Calculated properties

Compound, Symmetry, Functional, Remark, Result, expt.
Sb4Se3Te3, R-3m, HSE06+D3(BJ), -, calculated band gap 0.2 eV, Sb2Se1.5Te1.5 (alloy): optical gap 0.09 eV (optical properties)
TlInSn2Bi2, "Pm, #6", PBEsol, -, V/N 28 Å3/atom, -
SbRuO3, "Pm-3m, #221", r2SCAN, doubtful, D(E) averaged from about 0.2 eV below to about 0.2 eV above EF 0.639 states/eV per atom; spin polarization near EF -60.14 %; max. atomic spin moment ms 0.865 Bohr magnetons, -
VMoS4, C2/m, LDA, doubtful: it includes the strain energy of another functional's geometry, formation energy from the elements -1.2 eV atom⁻¹, -
MnRu4CuGa2, P4/mmm, PET-OMat-S (machine-learned potential), -, bulk elastic modulus 209 GPa, -
Zr2MoSi2, "P4/mbm, #127", vdW-DF-cx, -, D(E) averaged from about 0.2 eV below to about 0.2 eV above EF 0.373 states/eV per atom, -
C10H8I2N2Pd, "C2/c, #15", r2SCAN+rVV10, -, formation energy from the elements -0.1 eV atom⁻¹, -
SrLaAlO4, "I4mm, #107", r2SCAN, -, electron effective mass m* 0.67 m0, -
Ba2OsCoO6, "Fm-3m, #225", LDA, not the ground state; doubtful: it includes the strain energy of another functional's geometry, formation energy from the elements -2.3 eV atom⁻¹, -
Pb3ZnS4, "P-43m, #215", r2SCAN, -, electron effective mass m* 0.31 m0, -
LaYIr2Zn, "Pmmn, #59", BEEF-vdW, -, V/N 22 Å3/atom, -
Ba3Cd2P4, "C2/m, #12", HISS, -, D(E) averaged from about 0.2 eV below to about 0.2 eV above EF 0.242 states/eV per atom, -